As1 La1 Se1 Sr1 [R3m], oxygen replacing arsenic by r²SCAN+rVV10 with HSE06 band edges -> trap level Et − Ev (+/0) 1.35 eV, trap depth Ec − Et (+/0) 0.02 eV
Al4 C2 S1 Se1 [I-4], silicon replacing aluminum by HSE06 hybrid DFT -> trap level Et − Ev (+/0) 2.24 eV, trap depth Ec − Et (+/0) 0.04 eV
4H-SiC [P63mc], As on Si's site next to Cl on C's site by HSE06 hybrid DFT -> trap level Et − Ev (3+/2+) 0.86 eV, trap depth Ec − Et (3+/2+) 2.28 eV, trap level Et − Ev (2+/+) 2.28 eV, trap depth Ec − Et (2+/+) 0.86 eV, trap level Et − Ev (+/0) 2.54 eV, trap depth Ec − Et (+/0) 0.60 eV
S2 Sn1 [Fd-3m], niobium replacing tin by r²SCAN with HSE06 band edges (remark: further charges may be stable) -> trap level Et − Ev (+/0) 1.35 eV, trap depth Ec − Et (+/0) 0.72 eV, trap level Et − Ev (0/-) 1.68 eV, trap depth Ec − Et (0/-) 0.40 eV
K₄(H₂P₂O₇)₂·H₂O [C2/c], fluorine replacing oxygen, site 4e at 0 0.5 0.25 by r²SCAN with HSE06 band edges -> trap level Et − Ev (+/-) 4.44 eV, trap depth Ec − Et (+/-) 2.68 eV
alpha-KHF2 [I4/mcm], Cl on F's site by DD-RSH-CAM -> trap level Et − Ev (2+/0) 5.00 eV, trap depth Ec − Et (2+/0) 9.03 eV
Mg1 O1, carbon replacing oxygen by DD-RSH-CAM -> trap level Et − Ev (0/-) 5.21 eV, trap depth Ec − Et (0/-) 3.36 eV, trap level Et − Ev (-/2-) 6.30 eV, trap depth Ec − Et (-/2-) 2.27 eV
Ca1 F8 In2 [C2/m], neodymium replacing calcium by r²SCAN with HSE06 band edges (remark: 4f levels left out) -> trap level Et − Ev (+/0) 5.77 eV, trap depth Ec − Et (+/0) 1.13 eV